O-site N dopant in a-InGaZnO₄ (3 K/ps quench), O site with bonds of 1.96 Å to Zn, 2.02 Å to Ga, and 2.19 and 2.26 Å to In before substitution by r2SCAN (remark: a learned potential made the glass; not checked against measurements, and a related check on crystals missed; a single hole may be bound too weakly; one site in one model) => (1+/0) charge transition level below the CBM 0.65 eV, (0/1-) charge transition level below the CBM 0.81 eV, (1+/0) charge transition level above the VBM 0.70 eV, (0/1-) charge transition level above the VBM 0.54 eV